Crystal, Space group, Functional, Remark, Specific surface energy [J/m^2]
Al5B3C6(130) surface, Cm, r2SCAN meta-GGA, may be polar, 1.4